{"compound": "defect chalcopyrite Ga2CdS4", "space_group": "I-4", "system": "uniaxially strained by -1.5% along [100]", "method": "PBEsol", "cell length c [Å]": 10.35, "density ρ [g/cc]": 4.054, "mean NN distance [Å]": 2.333, "minimum distance from Cd to its nearest neighbors [Å]": 2.510, "maximum first-shell bond length around cadmium [Å]": 2.513, "avg. transverse strain εT [%]": 0.507, "measured": "unstrained Ga2CdS4 (defect chalcopyrite, I-4): a = 5.577, c = 10.08 Å (298 K), density 4.03 g/cm³"}
{"compound": "ZrGeO4", "space_group": "P-4m2", "method": "PBE", "calculated Eg [eV]": 0.98}